Simulation summary

According to BEEF-vdW, the (100) surface of Ag2Al (space group C2/c) (3.5 Å film) has a work function Φ of 4.54 eV.

At the AM05 level, rhombohedral Co2 Fe2 Ni1(11-20) (space group R3m) (4.9-Å-thick slab) shows a work function Φ of 3.74 eV.

According to optB86b-vdW, orthorhombic Al6 Au2 Pd1(001) (space group Immm) (19.0-Å-thick slab) has a work function Φ of 4.72 eV.

According to GGA-PBEsol, the (10-10) surface of Sc3Zn4Si2 (space group P-62m) (22.2 Å film) has a work function Φ of 3.41 eV.

At the AM05 level, the (11-20) surface of La2Pt3PdSn2 (space group P3m1) (11.5 Å film) shows a work function Φ of 3.36 eV.

According to GGA-PBEsol, tetragonal Ga1 Mn1 Ni1 Pd1(100) (space group I-4m2) (5.7-Å-thick slab) has a work function Φ of 4.42 eV.

At the r2SCAN meta-GGA level, orthorhombic Ag2 Fe1 La5(010) (space group Pbam) (12.2-Å-thick slab) shows a work function Φ of 3.04 eV.

According to r2SCAN+SOC, the (001) surface of ScNbGe (space group I4/mmm) (22.2 Å film) has a work function Φ of 2.88 eV.

At the DFT-LDA level, hexagonal Mg2 Tl1(10-10) (space group P-62m) (7.0-Å-thick slab) shows a work function Φ of 4.03 eV.

At the GGA-PBEsol level, the (100) surface of TiIrCoGe (space group I-4m2) (3.8 Å film) shows a work function Φ of 3.70 eV.

At the r2SCAN+D4 level, the (100) surface of SrSiAs2O8 (space group C2/m) (11.8 Å film) shows a work function Φ of 7.46 eV.

At the r2SCAN+SOC level, the (11-20) surface of Au2SnSb (space group R-3m) (4.1 Å film) shows a work function Φ of 4.34 eV.

At the GGA-PBEsol level, tetragonal Ba1 In6 Pt4(001) (space group I-42m) (14.9-Å-thick slab) shows a work function Φ of 4.04 eV.

At the HISS level, orthorhombic Ge1 Ir1 Y1(010) (space group Pnma) (4.3-Å-thick slab) shows a work function Φ of 3.16 eV.

At the mBEEF level, the (100) surface of ZrIrAs (space group Imm2) (4.1 Å film) shows a work function Φ of 4.47 eV.

At the vdW-DF level, the (11-20) surface of BaCaPt2Ga2 (space group P-3m1) (4.4 Å film) shows a work function Φ of 2.63 eV.

According to DFT-LDA, orthorhombic Cu1 Ir2 Mg3(100) (space group Cmmm) (6.4-Å-thick slab) has a work function Φ of 4.08 eV.

According to rev-vdW-DF2, monoclinic Pt2 Sn1 Sr2(010) (space group C2/c) (8.9-Å-thick slab) has a work function Φ of 3.30 eV.

At the GGA-PBEsol level, tetragonal plutonium oxyfluoride(100) (space group P4/nmm) (3.9-Å-thick slab) (remark: doubtful) shows a work function Φ of 2.72 eV.

At the HSE06 hybrid DFT level, trigonal Ir2 Mg1 Sn2(10-10) (space group P-3m1) (11.6-Å-thick slab) shows a work function Φ of 4.61 eV.

At the GGA-PBEsol level, orthorhombic Pt5 Ti1(100) (space group Cmmm) (9.7-Å-thick slab) shows a work function Φ of 5.23 eV.

According to r2SCAN+SOC, rhombohedral Rh4 Sc1 Zn1 Zr2(11-20) (space group R-3m) (11.2-Å-thick slab) has a work function Φ of 4.17 eV.

At the r2SCAN+SOC level, hexagonal Au1 In1 Zr1(11-20) (space group P6_3/mmc) (7.2-Å-thick slab) shows a work function Φ of 4.29 eV.

According to r2SCAN meta-GGA, a (100) film of SrPt2ZnGe (about 9 Å thick (on the ordered crystal's own axes), with Ni for the outermost Pt) has a work function Φ of 3.47 eV.